Calculations on FeRuTiGe (space group F4̄3m) with revTPSS yield a calculated band gap of 0.27 eV.
Calculations on Zn₃PdNi₂Sc₆ (space group Cmmm) with optB88-vdW (remark: doubtful: it includes the strain energy of another functional's geometry) yield an alloy formation enthalpy from the P4/mmm parent compounds Sc₂NiZn and Sc₂PdZn of 6.063 meV atom⁻¹.
Calculations on chalcopyrite GaAgTe₂ with BLYP+D4 yield an E_form of -0.22 eV per atom. In the lab, it shows a formation enthalpy of -119.6 kJ/mol (298 K, EMF).
With HISS, we obtain for VWN (space group P2/m) a density of states within about 0.2 eV of the Fermi energy of 0.325 states/eV per atom.